Computed values

Ti<sub>4</sub>Al<sub>2</sub>CN(10-10) surface [P-3m1], d<sub>slab</sub> = 7.9 Å
functional: MACE-MPA-0 (machine-learned potential)
surface energy γ: 2.54 J/m²

Mo4GaS8 [F-43m], (001) surface, 9.7 Å film
functional: MACE-MPA-0 (machine-learned potential)
surface energy γ: 0.55 J/m²

In<sub>5</sub>PAs<sub>4</sub>(11-20) surface [R3m], d<sub>slab</sub> = 4.3 Å
functional: SevenNet-l3i5 (machine-learned potential)
surface energy γ: 0.39 J/m²

B27 TiSi(010) surface, d<sub>slab</sub> = 5.4 Å
functional: PET-OMat-S (machine-learned potential)
surface energy γ: 1.86 J/m²

OsSbSe [P21/c], (010) surface, 9.5 Å film
functional: PBEsol
surface energy γ: 1.31 J/m²

wurtzite InN(10-10) surface [P6<sub>3</sub>mc], d<sub>slab</sub> = 12.4 Å
functional: optB88-vdW
remark: doubtful: it includes the strain energy of another functional's geometry
surface energy γ: 1.43 J/m²

Ru-Ir compound RuIr [P-6m2], (11-20) face, d<sub>slab</sub> = 9.5 Å
functional: LDA
remark: doubtful: it includes the strain energy of another functional's geometry
surface energy γ: 4.28 J/m²

magnesium oxide MgO<sub>2</sub> [R-3m], (11-20) face, d<sub>slab</sub> = 7.9 Å
functional: PBE
remark: doubtful: it includes the strain energy of another functional's geometry
surface energy γ: 1.42 J/m²

face-centered cubic Al(001) surface, d<sub>slab</sub> = 10.1 Å
functional: SevenNet-0 (machine-learned potential)
surface energy γ: 0.72 J/m²
experiment: Al (Fm-3m): mean surface energy = 0.98 J/m² (crystal-vapor)

hexagonal close-packed Ru(10-10) surface, d<sub>slab</sub> = 7.0 Å
functional: SevenNet-l3i5 (machine-learned potential)
surface energy γ: 2.98 J/m²

breithauptite (NiSb) [P6<sub>3</sub>/mmc], (11-20) face, d<sub>slab</sub> = 5.9 Å
functional: r2SCAN+rVV10
remark: doubtful: it includes the strain energy of another functional's geometry
surface energy γ: 1.33 J/m²

In<sub>4</sub>AlP<sub>2</sub>As<sub>3</sub>(100) surface [C2], d<sub>slab</sub> = 14.0 Å
functional: SCAN
remark: doubtful: it includes the strain energy of another functional's geometry
surface energy γ: 0.93 J/m²